First-principles data

With PBE, we obtain for Cu2AlN2I (space group I-4m2) a DOS near E_F (about ±0.2 eV) of 0.255 states/eV per atom.
Calculations on GeSc2Se2Te2 (space group Imm2) with HSEsol yield a calculated lowest direct band-gap energy E_dir of 0.918 eV.
With PBE, we obtain for MgCdGe2As4 (space group I-4) a ΔE_f of -0.2 eV atom⁻¹.
Calculations on the (0001) face of Cu3Sn (space group P63/mmc) (6.4 Å slab) with PBEsol (remark: doubtful) yield a DOS near E_F (about ±0.2 eV) of 0.389 states/eV per atom.
With PBEsol, we obtain for a sheet of CuZnAsBr (space group R3m) (1 layer) a DOS near E_F (about ±0.2 eV) of 0.244 states/eV per atom.
With r2SCAN, we obtain for the (11-20) face of HfZrTiN3 (space group P3m1) (7.8 Å slab) a DOS near E_F (about ±0.2 eV) of 0.481 states/eV per atom.
With rev-vdW-DF2, we obtain for the (1 1 0) face of zinc-blende ZnTe (4.3 Å slab) a conduction band minimum below the vacuum level of 3.3 eV. Measurements on ZnTe (cubic, F-43m) find an electron affinity of 3.53 eV (298 K).
Calculations on a film with its surfaces parallel to the (010) planes of GaAl2P3 (around 12 Å thick, {110} surface in the parent cubic setting) with RPBE+D3 yield an ionization energy of 5.7 eV.
With HSE06, we obtain for the (11-20) face of In2PAs (space group R3m) (6.4 Å slab) a calculated E_gap of 1.2 eV.
With PBE+D3(BJ), we obtain for a free-standing 2D crystal of Zr2Sn2SSe7 (space group Cm) (2L) a calculated E_gap of 0.0 eV.
With PBEsol, we obtain for the (111) surface of bcc Fe (space group Im-3m) (4.0 Å film) a total magnetic moment per atom of 2.6 μ_B/atom.
With PBEsol, we obtain for the (1 0 0) face of TiSi (space group Cmmm) (7.2 Å slab) a WF of 4.0 eV.